{"compound": "trigonal Ce(HPO3)2", "space_group": "P-3m1", "method": "r2SCAN+rVV10", "relaxation strain of the exfoliated layer [%]": -0.6, "d_interlayer (bulk) [Å]": 5.19, "shortest interlayer contact [Å]": 3.01}
{"compound": "monoclinic Cu2As2Se5", "space_group": "C2/m", "method": "r2SCAN+rVV10", "relaxation strain of the exfoliated layer [%]": -0.2, "d_interlayer (bulk) [Å]": 9.15, "shortest interlayer contact [Å]": 3.69}
{"compound": "trigonal LiScP2S6", "space_group": "P-31c", "method": "r2SCAN+rVV10", "relaxation strain of the exfoliated layer [%]": 0.0, "d_interlayer (bulk) [Å]": 6.43, "shortest interlayer contact [Å]": 3.77}
{"compound": "Po2Se", "space_group": "P63mc", "method": "r2SCAN+rVV10", "relaxation strain of the exfoliated layer [%]": -0.6, "d_interlayer (bulk) [Å]": 6.34, "shortest interlayer contact [Å]": 3.65}
{"compound": "trigonal AsP", "space_group": "P3m1", "method": "r2SCAN+rVV10", "relaxation strain of the exfoliated layer [%]": -0.5, "d_interlayer (bulk) [Å]": 4.57, "shortest interlayer contact [Å]": 3.83}
{"compound": "trigonal Ca2In2S5", "space_group": "P-3m1", "method": "r2SCAN+rVV10", "relaxation strain of the exfoliated layer [%]": -0.3, "d_interlayer (bulk) [Å]": 16.07, "shortest interlayer contact [Å]": 3.76}
{"compound": "rhombohedral Cd3ZnCl8", "space_group": "R-3m", "method": "r2SCAN+rVV10", "relaxation strain of the exfoliated layer [%]": -0.2, "d_interlayer (bulk) [Å]": 5.83, "shortest interlayer contact [Å]": 3.62}
{"compound": "monoclinic RhBi2", "space_group": "C2/m", "method": "r2SCAN+rVV10", "relaxation strain of the exfoliated layer [%]": 0.0, "d_interlayer (bulk) [Å]": 6.19, "shortest interlayer contact [Å]": 3.63}
{"compound": "rhombohedral ThHTeI", "space_group": "R3m", "method": "r2SCAN+rVV10", "relaxation strain of the exfoliated layer [%]": 0.0, "d_interlayer (bulk) [Å]": 7.56, "shortest interlayer contact [Å]": 4.12}
{"compound": "tetragonal GeNbTe", "space_group": "P4/nmm", "method": "r2SCAN+rVV10", "relaxation strain of the exfoliated layer [%]": 0.0, "d_interlayer (bulk) [Å]": 10.04, "shortest interlayer contact [Å]": 4.15}
{"compound": "tetragonal CaAg2F12", "space_group": "P-4m2", "method": "r2SCAN+rVV10", "relaxation strain of the exfoliated layer [%]": -4.7, "d_interlayer (bulk) [Å]": 6.34, "shortest interlayer contact [Å]": 2.58}
{"compound": "tetragonal Nb5Se2", "space_group": "I4/mmm", "method": "r2SCAN+rVV10", "relaxation strain of the exfoliated layer [%]": -0.2, "d_interlayer (bulk) [Å]": 11.70, "shortest interlayer contact [Å]": 3.66}
{"compound": "rhombohedral GeAs3", "space_group": "R-3m", "method": "r2SCAN+rVV10", "relaxation strain of the exfoliated layer [%]": -1.5, "d_interlayer (bulk) [Å]": 3.54, "shortest interlayer contact [Å]": 3.08}
{"compound": "rhombohedral As2TeSe2", "space_group": "R3m", "method": "r2SCAN+rVV10", "relaxation strain of the exfoliated layer [%]": -0.4, "d_interlayer (bulk) [Å]": 9.56, "shortest interlayer contact [Å]": 3.79}
{"compound": "tetragonal BaMnP", "space_group": "P4/nmm", "method": "r2SCAN+rVV10", "relaxation strain of the exfoliated layer [%]": -0.7, "d_interlayer (bulk) [Å]": 10.00, "shortest interlayer contact [Å]": 4.94}
{"compound": "YCl3", "space_group": "P-31c", "method": "r2SCAN+rVV10", "relaxation strain of the exfoliated layer [%]": 0.3, "d_interlayer (bulk) [Å]": 5.92, "shortest interlayer contact [Å]": 3.70}
{"compound": "rhombohedral Pa2CCl2", "space_group": "R-3m", "method": "r2SCAN+rVV10", "relaxation strain of the exfoliated layer [%]": 0.0, "d_interlayer (bulk) [Å]": 9.49, "shortest interlayer contact [Å]": 3.60}
{"compound": "monoclinic In2ZrSe3", "space_group": "P2_1/m", "method": "r2SCAN+rVV10", "relaxation strain of the exfoliated layer [%]": 0.0, "d_interlayer (bulk) [Å]": 9.03, "shortest interlayer contact [Å]": 3.60}
{"compound": "trigonal ZrSeS", "space_group": "P3m1", "method": "r2SCAN+rVV10", "relaxation strain of the exfoliated layer [%]": 0.0, "d_interlayer (bulk) [Å]": 6.03, "shortest interlayer contact [Å]": 3.71}
{"compound": "trigonal zirconium(IV) molybdate (ZrMo2O8)", "space_group": "P-31c", "method": "r2SCAN+rVV10", "relaxation strain of the exfoliated layer [%]": -1.6, "d_interlayer (bulk) [Å]": 5.70, "shortest interlayer contact [Å]": 2.88}
{"compound": "Co2TaTe2", "space_group": "Pnma", "method": "r2SCAN+rVV10", "relaxation strain of the exfoliated layer [%]": 0.0, "d_interlayer (bulk) [Å]": 9.10, "shortest interlayer contact [Å]": 4.02}
{"compound": "SrLaCu2", "space_group": "R3m", "method": "r2SCAN+rVV10", "relaxation strain of the exfoliated layer [%]": 0.0, "d_interlayer (bulk) [Å]": 7.43, "shortest interlayer contact [Å]": 4.32}
{"compound": "rhombohedral Mg3VBr8", "space_group": "R-3m", "method": "r2SCAN+U+rVV10", "relaxation strain of the exfoliated layer [%]": 0.0, "d_interlayer (bulk) [Å]": 6.26, "shortest interlayer contact [Å]": 3.94}
{"compound": "rhombohedral Pu2SeCl2", "space_group": "R-3m", "method": "r2SCAN+rVV10", "relaxation strain of the exfoliated layer [%]": -0.3, "d_interlayer (bulk) [Å]": 9.71, "shortest interlayer contact [Å]": 3.62}